Calculated properties

We ran rev-vdW-DF2//r2SCAN+rVV10 on the reaction O-H* + AlEt3 → O-AlEt2* + C2H6 (first ligand exchange) on amorphous HfO2 with 6.7 OH per nm² (1.19 nm² cell) (remark: r2SCAN+rVV10 missed its lab check on barriers; one patch of a glass that a learned potential made) and found that its ΔE‡ (from the adsorbed state) is 0.38 eV, its ΔE‡ measured from the infinitely separated reactants is -1.28 eV and its reverse barrier height with respect to the products in their adsorbed state is 2.00 eV.
When the etch step (*O)2SiF2 + HF(g) → (*O)SiF3 + *OH (HF breaking the Si-O back bond, with a neighbouring group of the surface as the proton's relay; once the site has reacted with 1 HF) on hydroxylated low-cristobalite SiO2(101) with 4.9 non-geminal silanols per nm² (surface unit cell of 1.63 nm²) is calculated with ωB97M-V//r2SCAN+rVV10 with a CCSD(T) cluster correction (remark: r2SCAN+rVV10 missed its lab check on barriers), the barrier height measured from the adsorbed state is 1.77 eV, the relative energy of the transition state, with the separated reactants as zero is 1.26 eV and the transition-state energy relative to the final state, ETS − EFS is 1.66 eV.
When the reaction SiH2Cl* + H* → SiH2* + HCl(g) (elimination from an adsorbed fragment; the group's Cl leaves with the other site's H, and its Si atom bonds to that site) at neighbouring atoms of two dimers in one row (Si-SiH2Cl and Si-H) on otherwise H-covered Si(001)-2×1 (2.36 nm² cell) is calculated with rev-vdW-DF2//r2SCAN+rVV10 (remark: not checked against measurements), the ΔE‡ (from the start of the path) is 2.66 eV, the reverse barrier height with respect to the products in their adsorbed state is 0.91 eV and the effective energy barrier including the desorption step (largest climb from any state to any later state) is 2.66 eV.
We ran r2SCAN+rVV10 on the reaction H* + H* → H2(g) (recombinative desorption) with one atom from each of two neighbouring top atoms that aren't dimerised (GeH-H and SnH-H) on H-covered Ge(001)-2×1 (2.56 nm² cell) (remark: this method missed its lab check on barriers; a lower path may exist) and found that its reaction barrier is 1.67 eV and its reverse barrier height with respect to the products in their adsorbed state is 1.97 eV.
When the etch step NF3(g) → 2 F (each on 1 W) + NF (on 1 O) (NF3 breaking its N-F bond) on WO3(001) (monoclinic phase, bare surface) (surface unit cell of 1.08 nm²) is calculated with r2SCAN+rVV10 (remark: not checked against measurements), the barrier height measured from the adsorbed state is 0.76 eV, the relative energy of the transition state, with the separated reactants as zero is 0.25 eV, the transition-state energy relative to the final state, ETS − EFS is 2.48 eV and the maximum energy climb along the reaction path, from any state to a later one is 0.76 eV.
We ran RPBE//r2SCAN+rVV10 on the etch step *GaCl2 + *N + HF(g) + HF(g) → *GaCl2-F + *N-H + HF(g) (HF splitting its H-F bond over GaCl2 and N, with a second HF as the proton's relay) on GaN(0001), with three Cl for every four top Ga atoms (surface unit cell of 1.05 nm²) (remark: not checked against measurements; a higher saddle may lie on the way; other bonds change too; the polar slab has an unscreened field; the saddle covers only a later part of the step) and found that its barrier height measured from the adsorbed state is 1.96 eV, its relative energy of the transition state, with the separated reactants as zero is 2.25 eV and its overall activation barrier including product desorption (maximum energy increase from any state to a subsequent one) is 2.25 eV.
We ran optB88-vdW//r2SCAN+rVV10 on the reaction C5HF6O2* + H2O → Hhfac + OH* at a full inhibitor layer of hexafluoroacetylacetone (enol) (bound by Hhfac + NH2* → C5HO2F6* + NH3; 1.7 per nm²) on amorphous Si3N4, surface groups: 4.3 NH2/nm² + 4.3 NH/nm² (1.16 nm² surface unit cell) (remark: r2SCAN+rVV10 missed its lab check on layers' densities and losses; its edge-sharing tetrahedra may be unusually reactive; one patch of a glass that a learned potential made; the slab has a lower form) and found that its barrier height measured from the adsorbed state is 1.12 eV, its transition-state level, with the zero of energy at the separated reactants is 0.78 eV, its ΔE, separated reactants → adsorbed products is -0.66 eV, its overall energy change of reaction from isolated reactants to isolated products is 0.40 eV and its gaseous product desorption energy is 1.06 eV.
We ran RPBE//r2SCAN+rVV10 on the etch step *RhCl + *Cl → RhCl2(g) (the Rh is an adatom, and takes Cl from the terrace) on Rh(111) + 1.0 Cl nm⁻² (terrace) (surface unit cell of 0.99 nm²) (remark: not checked against measurements; a higher saddle may lie on the way; its electronic state is in doubt; r2SCAN+rVV10's magnetism here may be an artefact) and found that its activation energy Ea is 0.05 eV and its energy barrier of the back reaction from the adsorbed products is 0.34 eV.
We ran r2SCAN+rVV10 on the ligand transfer F* + Hhfac → hfac* + HF, which hands hfac to a top In atom (originally bonded to 6 F) on (01-12) InF3 (surface unit cell of 1.17 nm²) (remark: this method missed its lab check on barriers) and found that its barrier height measured from the adsorbed state is 0.47 eV, its relative energy of the transition state, with the separated reactants as zero is -0.47 eV and its energy barrier of the back reaction from the adsorbed products is 0.30 eV.
We ran rev-vdW-DF2//r2SCAN+rVV10 on the etch step (*Ge)2(*SiCl)GeCl + HCl(g) → (*Ge)(*SiCl)GeCl2 + *GeH (HCl breaking the Ge-Ge back bond) on Si0.5Ge0.5(100)-(2×1), with one Cl on each dimer atom (at the Ge that starts bonded to Cl at 2.16, Ge at 2.44, Ge at 2.45 and Si at 2.47 Å, whose 2.45 Å bond breaks, 1.22 nm² cell) (remark: r2SCAN+rVV10 missed its lab check on barriers; a lower path may exist; one random arrangement of the alloy) and found that its barrier height ΔE‡ above the adsorbed pre-reaction complex is 1.54 eV, its transition-state energy minus the sum of the isolated reactant energies is 1.39 eV, its back-reaction barrier is 1.12 eV and its ΔE‡_overall (maximum of Ej − Ei with state j after state i) is 1.54 eV.
When the reaction OH* + tBuCOOH → O2CtBu* + H2O (tBuCOOH = pivalic acid) on amorphous Al2O3 with 7.2 OH per nm² (1.11 nm² cell) is calculated with r2SCAN+rVV10 (remark: this method missed its lab check on barriers; includes a surface proton's move; one patch of a glass that a learned potential made; the slab has a lower form), the barrier height measured from the adsorbed state is 0.35 eV.
We ran HSE06-D3(BJ)//r2SCAN+rVV10 on the reaction O-H* + O-WF5* → (O)2WF4* + HF (later ligand exchange; following O-H* + WF6 → O-WF5* + HF; the grafted W is bonded to one O and one OH of the surface) on amorphous InGaZnO4 with 6.9×10¹⁴ OH/cm² (surface cell area 1.16 nm²) (remark: r2SCAN+rVV10 missed its lab check on barriers; one patch of a glass that a learned potential made) and found that its reaction barrier is 0.91 eV and its reverse barrier height with respect to the products in their adsorbed state is 0.88 eV.